DFT results

According to HSE06 on r²SCAN geometries, a Ga atom (bonded to 6 O; 3.69 Å from the defect) at an O vacancy holding two H (charge 0; as two H on metals; the missing O was bonded to 3 Ga; nearest metals Ga at 1.9 Å, Ga at 2.3 Å, Ga at 2.4 Å, Ga at 2.9 Å and Ga at 3.0 Å) in amorphous In-Ga-O with In:Ga = 1:2 (remark: such values missed their lab check; a learned potential made the glass) has a ⁷¹Ga C_Q of -6.6 MHz.
According to LAK on r²SCAN geometries, a Ga atom (with a share of the trapped electrons; neighbours O at 1.92, 1.95, 2.00 and 2.01 Å; nearest metal Ga at 2.53 Å; 1.65 Å from the defect) at an O vacancy (charge 0; the missing O was bonded to 3 Ga; nearest metals Ga at 1.5 Å, Ga at 1.6 Å, Ga at 2.3 Å, Ga at 3.4 Å and Ga at 3.4 Å) in amorphous Ga-Zn-O with Ga:Zn = 5:1 (remark: such values missed their lab check; a learned potential made the glass) has a ⁷¹Ga C_Q of -18.7 MHz and a quadrupolar asymmetry of 0.43.